Simulation summary

gas-phase ion-pair formation e⁻ + SeCl(NHMe) → Se(NHMe)⁺ + Cl⁻ + e⁻
functional: B2GP-PLYP-D3(BJ)//ωB97X-D3(BJ)
remark: not checked against measurements
thermochemical threshold at 0 K: 7.00 eV

gas-phase dissociative electron attachment e⁻ + Y(MeCp)2 → Y(MeCp)⁻ + MeCp
functional: B2GP-PLYP-D3(BJ)//ωB97X-D3(BJ)
remark: not checked against measurements; spin-contaminated
thermochemical threshold at 0 K: 3.91 eV

gas-phase dissociative ionization e⁻ + BEtCl2 → BCl2⁺ + C2H5 + 2 e⁻
functional: ωB97M-V//ωB97X-D3(BJ)
remark: not checked against measurements
thermochemical threshold at 0 K: 11.67 eV

gas-phase dissociative ionization e⁻ + Co(CO)2(NO)(NCMe) → Co(CO)2(NO) + MeCN⁺ + 2 e⁻, NCMe: acetonitrile
functional: B2GP-PLYP-D3(BJ)//ωB97X-D3(BJ)
remark: not checked against measurements
thermochemical threshold at 0 K: 13.15 eV

dissociative electron capture by gaseous TiHF3 to give TiF3⁻ and atomic hydrogen
functional: r²SCAN-D4//ωB97X-D3(BJ)
remark: not checked against measurements
thermochemical threshold at 0 K: 1.66 eV

gas-phase DEA channel Al(OAc)3 + e⁻ → Al(OAc)2⁻ (rearranged) + OAc
functional: ωB97M-V//ωB97X-D3(BJ)
remark: not checked against measurements
thermochemical threshold at 0 K: 4.88 eV

the gas-phase dissociative ionization e⁻ + MnMe2 → MnMe⁺ + CH3 + 2 e⁻
functional: ωB97M-V//ωB97X-D3(BJ)
remark: not checked against measurements
thermochemical threshold at 0 K: 9.42 eV

dissociative electron capture by gaseous RuH(CO)2 to give Ru(CO)2⁻ and atomic hydrogen
functional: r²SCAN-D4//ωB97X-D3(BJ)
remark: not checked against measurements
thermochemical threshold at 0 K: 1.16 eV

gas-phase dissociative ionization e⁻ + GeCl3(OiPr) → GeCl3 + OiPr⁺ (rearranged) + 2 e⁻
functional: r²SCAN-D4//ωB97X-D3(BJ)
remark: not checked against measurements
thermochemical threshold at 0 K: 9.14 eV

dissociative ionization of gaseous GaCl2(OSiH3) into GaCl(OSiH3) + Cl⁺ + 2 e⁻ by electron impact
functional: PBE0-D3(BJ)//ωB97X-D3(BJ)
remark: not checked against measurements
thermochemical threshold at 0 K: 17.08 eV

polar dissociation of an isolated SnF3(NH2) molecule to SnF2(NH2)⁺ and F⁻ by electron impact
functional: CCSD(T)//ωB97X-D3(BJ)
remark: not checked against measurements; a structure keeps a stray imaginary mode
thermochemical threshold at 0 K: 10.19 eV

gas-phase dissociative electron attachment e⁻ + MoMeCl3 → MoCl3 + CH3⁻
functional: CCSD(T)//ωB97X-D3(BJ)
remark: not checked against measurements
thermochemical threshold at 0 K: 2.19 eV

dissociative ionization of gaseous Zr(NH2) by electron impact yielding Zr⁺ + NH2 + 2 e⁻
functional: PBE0-D3(BJ)//ωB97X-D3(BJ)
remark: not checked against measurements; a ground state's spin is unsure; an atom's spin-orbit lowering may be too small
thermochemical threshold at 0 K: 10.33 eV

reaction FeCl(CO)4(g) + e⁻ → Fe(CO)4⁺(g) + Cl(g) + 2e⁻
functional: B2GP-PLYP-D3(BJ)//ωB97X-D3(BJ)
remark: not checked against measurements; a ground state's spin is unsure
thermochemical threshold at 0 K: 10.70 eV

reaction MoF3(g) + e⁻ → MoF2⁺(g) + F(g) + 2e⁻
functional: CCSD(T)//ωB97X-D3(BJ)
remark: not checked against measurements
thermochemical threshold at 0 K: 14.26 eV

gas-phase dissociative ionization e⁻ + Ni(MeCp)F → Ni(MeCp)⁺ + F + 2 e⁻
functional: ωB97M-V//ωB97X-D3(BJ)
remark: not checked against measurements; a ground state's spin is unsure
thermochemical threshold at 0 K: 11.89 eV

the gas-phase dissociative electron attachment e⁻ + GeH(NMe2) → GeH⁻ + NMe2
functional: PBE0-D3(BJ)//ωB97X-D3(BJ)
remark: not checked against measurements
thermochemical threshold at 0 K: 2.01 eV

the gas-phase dissociative ionization e⁻ + Ir(Me-amd)(C2H4) → Ir(C2H4) + Me-amd⁺ (rearranged) + 2 e⁻, Me-amd: N,N'-dimethylacetamidinato
functional: B2GP-PLYP-D3(BJ)//ωB97X-D3(BJ)
remark: not checked against measurements
thermochemical threshold at 0 K: 11.90 eV

gas-phase ion-pair formation e⁻ + SnF4(py) → SnF3(py)⁺ + F⁻ + e⁻, py: pyridine
functional: ωB97M-V//ωB97X-D3(BJ)
remark: not checked against measurements
thermochemical threshold at 0 K: 8.48 eV

the gas-phase dissociative electron attachment e⁻ + WCl2(NH2) → WCl(NH2)⁻ + Cl
functional: PBE0-D3(BJ)//ωB97X-D3(BJ)
remark: not checked against measurements
thermochemical threshold at 0 K: 3.56 eV

dissociative electron capture by GaI to give Ga + I⁻ in the gas phase
functional: ωB97M-V//ωB97X-D3(BJ)
remark: not checked against measurements
thermochemical threshold at 0 K: 0.42 eV

dissociative ionization of gaseous HfCl3(NH2) into HfCl2(NH2) + Cl⁺ + 2 e⁻ by electron impact
functional: PBE0-D3(BJ)//ωB97X-D3(BJ)
remark: not checked against measurements
thermochemical threshold at 0 K: 18.19 eV

gas-phase dissociative electron attachment e⁻ + BH2(OiPr) → BH2⁻ + OiPr
functional: PBE0-D3(BJ)//ωB97X-D3(BJ)
remark: not checked against measurements; a ground state's spin is unsure
thermochemical threshold at 0 K: 5.47 eV

gas-phase dissociative ionization e⁻ + SiMe3(vinyl) → SiMe2(vinyl) + CH3⁺ + 2 e⁻
functional: ωB97M-V//ωB97X-D3(BJ)
remark: not checked against measurements
thermochemical threshold at 0 K: 13.68 eV

gas-phase dissociative ionization e⁻ + SiHMe2Cl → SiHMeCl + CH3⁺ + 2 e⁻
functional: CCSD(T)//ωB97X-D3(BJ)
remark: not checked against measurements
thermochemical threshold at 0 K: 13.74 eV

gas-phase dissociative electron attachment e⁻ + AlH2(tBu) → AlH(tBu)⁻ + H
functional: B2GP-PLYP-D3(BJ)//ωB97X-D3(BJ)
remark: not checked against measurements
thermochemical threshold at 0 K: 2.46 eV

gas-phase ion-pair formation e⁻ + AlH3(SMe2) → AlH2(SMe2)⁺ + H⁻ + e⁻
functional: r²SCAN-D4//ωB97X-D3(BJ)
remark: not checked against measurements
thermochemical threshold at 0 K: 8.45 eV

gas-phase ion-pair process e⁻ + AlH2(SiH3) → AlH2⁺ + SiH3⁻ + e⁻
functional: B2GP-PLYP-D3(BJ)//ωB97X-D3(BJ)
remark: not checked against measurements
thermochemical threshold at 0 K: 8.73 eV

the gas-phase dissociative electron attachment e⁻ + SiCl(OEt) → SiCl + OEt⁻
functional: PBE0-D3(BJ)//ωB97X-D3(BJ)
remark: not checked against measurements
thermochemical threshold at 0 K: 3.09 eV

H⁺ + CH2FCCH2 + 2e⁻ channel in electron ionization of gaseous CH2FCH=CH2, parent molecule: 3-fluoropropene
functional: ωB97M-V//ωB97X-D3(BJ)
thermochemical threshold at 0 K: 18.10 eV

gas-phase dissociative ionization e⁻ + ZnMe(OCH2CF3) → ZnMe + OCH2CF3⁺ (rearranged) + 2 e⁻
functional: B2GP-PLYP-D3(BJ)//ωB97X-D3(BJ)
remark: not checked against measurements
thermochemical threshold at 0 K: 11.83 eV

gas-phase dissociative electron attachment e⁻ + IMe → C4H5N2 (SMILES C[N+]1=[C-][N]C=C1) + CH3⁻, parent molecule: 1,3-dimethylimidazol-2-ylidene
functional: CCSD(T)//ωB97X-D3(BJ)
remark: not checked against measurements
thermochemical threshold at 0 K: 3.19 eV